Computed values

Within r²SCAN, an O atom (bonded to 1 In, 2 Ga and 1 Zn; 2.89 Å from the defect) at interstitial H (charge -1; as a hydroxyl; nearest metals Ga at 2.5 Å, In at 2.7 Å, Ga at 2.9 Å, In at 2.9 Å and Ga at 3.1 Å) in In-Ga-Zn oxide (amorphous, 2:3:1 metal atomic ratio) (remark: such values missed their lab check; a learned potential made the glass; metals trap two of the electrons, and in HSE06 such forms are almost never as stable as charge +1) is found to have a NQCC C_Q for ¹⁷O of 4.08 MHz and a quadrupolar asymmetry of 0.66.